| compound | space group | case | theory | remark | defect formation energy [eV] |
|---|---|---|---|---|---|
| ordered W0.25Mo0.75Te2 | P-6m2, #187 | neutral W_Mo (site 2 of 2), 36-atom supercell, referenced to the pure elements | PET-OMat-S (machine-learned potential) | doubtful: it includes the strain energy of another functional's geometry | 0.6 |
| chromium diselenide | P63/mmc, #194 | neutral V_Cr, +1% biaxial (0001) strain, 24-atom supercell, Se-rich conditions | r2SCAN | doubtful: it includes the strain energy of another functional's geometry | 1.8 |
| Ti3C2Si | P63/mmc, #194 | neutral C_Si, 48-atom supercell, referenced to the pure elements | PBEsol | - | 3.1 |
| ordered Ge0.5Si2.5N4 | I-4, #82 | neutral V_N (next to 1 Ge and 2 Si), 28-atom supercell, referenced to the pure elements | PBE | - | 4.0 |
| PtSeTe | P3m1, #156 | neutral V_Se, 27-atom supercell, referenced to the pure elements | optB88-vdW | doubtful: it includes the strain energy of another functional's geometry | 1.7 |
| Sr2PtAgAs2 | P-6m2 | neutral Pt-on-Ag antisite, 24-atom cell, from the pure elements | PBEsol | - | -0.6 |
| Zn2SnGeO6 | R3, #146 | neutral Sn_Zn (site 2 of 2), 40-atom supercell, referenced to the pure elements | PET-OMat-S (machine-learned potential) | - | 2.0 |
| MoCrTe4 | P-6m2 | neutral Cr vacancy, 24-atom cell, from the pure elements | MACE-MPA-0 (machine-learned potential) | doubtful: it includes the strain energy of another functional's geometry | 1.1 |
| WSiC2 | P63mc, #186 | neutral H_i, 32-atom supercell, referenced to the pure elements | PBE | - | -0.1 |
| GaAlO3 | P1, #1 | neutral Al_Ga (6-fold site), 30-atom supercell, referenced to the pure elements | LDA | doubtful: it includes the strain energy of another functional's geometry | -3.0 |
| TiNbCN | P-6m2, #187 | neutral V_Nb (next to 5 C), 36-atom supercell, referenced to the pure elements | PBEsol | - | 4.9 |
| CsMnCl3 | R3m | neutral Cl vacancy (site 1 of 3), 30-atom cell, from the pure elements | PBEsol | - | 3.4 |
| HfTi2N3 | I4/mmm, #139 | neutral V_Ti, 30-atom supercell, referenced to the pure elements | SevenNet-l3i5 (machine-learned potential) | - | 2.8 |
| ordered PtGe0.375Si0.625 | Pm, #6 | neutral V_Ge (next to 2 Ge and 6 Pt), 32-atom supercell, referenced to the pure elements | PBE | doubtful | 0.5 |
| Cd2TiSnO6 | R3, #146 | neutral V_Cd (site 1 of 2), 40-atom supercell, referenced to the pure elements | r2SCAN | - | 6.0 |
| In3Ga2As3Sb2 | Cm, #8 | neutral As_In (next to 1 As and 3 Sb), 30-atom supercell, referenced to the pure elements | PBEsol+D3 | doubtful: it includes the strain energy of another functional's geometry | 1.1 |